Computed values

When triclinic PdPtSe2O6 (P-1, #2) (-1% [001] uniaxial strain) is calculated with rSCAN, the directionally averaged hole effective mass (harmonic mean) is 2.377 m₀.
We ran r2SCAN+rVV10 on hexagonal FeB (P-6m2, #187) (+1.5% [1-100] uniaxial strain) and found that its DOS within ~0.2 eV of E_F is 0.410 states/eV per atom, its mean carrier speed at the Fermi energy is 3.892 10⁵ m/s, its strain energy is 2.231 meV per atom and its uniaxial tensile stress (negative in compression) is 5.973 GPa.
When hexagonal YTeF (P63/mmc, #194) is calculated with MS-PBEl, the theoretical electronic band gap is 0.75 eV.
We ran GGA-PBEsol on orthorhombic LaZn2GeC (Cmcm, #63) (+1.6% biaxial strain parallel to (001)) and found that its volume is 17.4 Å³ per atom.